Calculated properties

U₂N₂ICl (space group P4mm, No. 99) / r2SCAN (remark: doubtful) / calculated E_g 0.00 eV